Computed values

Compound & System & Theory & Remark & Result \\
\hline
polar orthorhombic ZrO₂ (space group 29) with cation-site Y at 12.5% and compensating O vacancies on 3.12% of the O sublattice & (001) film, biaxial strain ε = -2%, one quasi-random cation arrangement in a Zr₂₈Y₄O₆₂ cell & GGA-PBEsol & not checked against measurements; a more distorted form of the stress-free polar phase is lower & theoretical electronic band gap (counting any defect levels) 3.50 eV \\
ZrSSe (S/Zr/Se, bottom to top) atop monolayer ZrS₂, AbC AcB stacking & stacking listed bottom to top, anions in uppercase, layers strained to a common in-plane lattice constant & r2SCAN+rVV10 & not checked against measurements & theoretical electronic band gap 0.91 eV \\
polar orthorhombic HfO₂ (space group 29) with cation-site Lu at 6.25% and compensating O vacancies on 1.56% of the O sublattice & (111)-oriented film at 0% biaxial strain, single Hf₃₀Lu₂O₆₃ special quasirandom structure, lowest unconstrained polarization-switching path found for 32 formula units & HSE06 on r2SCAN+rVV10 geometries & - & theoretical electronic band gap (at the transition state) 5.07 eV \\
vacancy-compensated ZrO₂:Al (space group Pca21, 6.25 at.% Al on a cation basis, 1.56% of O sites empty, dopants filling neighboring cation planes ⊥ c in turn) & no external stress, supercell composition Zr₃₀Al₂O₆₃ & HSE06 on r2SCAN+rVV10 geometries & not checked against measurements & theoretical electronic band gap (counting any defect levels) 5.48 eV \\
magnesium and tantalum co-doped tetragonal-phase ZrO₂ (P42/nmc), at 6.25% and 12.5% of cation sites, respectively & unstressed, disorder represented by a single Zr₂₆Ta₄Mg₂O₆₄ quasirandom cell & HSE06 on r2SCAN+rVV10 geometries & not checked against measurements & theoretical electronic band gap (counting any defect levels) 5.16 eV \\
zinc blende AlN with Ca on 8.33% of the cation sites and Sn on 8.33% of the cation sites & stress-free, one quasi-random Al40Ca4Sn4N48 cell & HSE06 on r2SCAN+rVV10 geometries & this method missed its lab check & theoretical electronic band gap (counting any defect levels) 3.11 eV \\
Si/C co-substituted zinc-blende Al₀.₆₇Sc₀.₃₃N with cation-site Si and anion-site C fractions of 2.08% and 2.08% respectively & unstressed, disorder represented by a single Al₃₁Sc₁₆SiCN₄₇ quasirandom cell & LDA & the same calculation in HSE06 missed its lab check & theoretical electronic band gap (counting any defect levels) 2.18 eV \\
wz-GaN:Sr,Sn with 16.7% Sr and 16.7% Sn as percentages of all cation sites & stress-free, single Ga₃₂Sr₈Sn₈N₄₈ special quasirandom structure, lowest-barrier path found without constraints for polarization reversal in 48 formula units & HSE06 on r2SCAN+rVV10 geometries & - & theoretical electronic band gap (at the transition state) 1.26 eV \\
polar orthorhombic (Pca21) ZrO2 with Ga on 12.5% of the cation sites and compensating vacancies on 3.12% of the O sites & clamped to the polar phase's (001) plane at +2% biaxial strain, in its own lowest orientation, one quasi-random Zr28Ga4O62 cell & HSE06 on r2SCAN+rVV10 geometries & not checked against measurements; the best-oriented polar phase is strongly distorted & theoretical electronic band gap (counting any defect levels) 5.37 eV \\
monoclinic HfO₂, space group P21/c, doped with terbium (6.25% of cation sites) and containing 1.56% compensating oxygen vacancies & unstressed, disorder represented by a single Hf₃₀Tb₂O₆₃ quasirandom cell & HSE & not checked against measurements; 4f levels left out & theoretical electronic band gap (counting any defect levels) 5.47 eV \\
Pca2₁ HfO₂ with La on 6.25% and Ta on 6.25% of the cation sites & Hf₂₈La₂Ta₂O₆₄ SQS (one configuration), (001) film strained biaxially by +2%, collective polarization reversal, anions crossing the cation planes, Pbcm-mediated & HSE06 on r2SCAN+rVV10 geometries & - & theoretical electronic band gap (at the transition state) 5.04 eV \\
tetragonal P42/nmc ZrO₂ with La substituting 3.12% of the cation sites and H substituting 1.56% of the anion sites & unstressed, disorder represented by a single Zr₃₁LaO₆₃H quasirandom cell & GGA-PBEsol & not checked against measurements & theoretical electronic band gap (counting any defect levels) 3.80 eV \\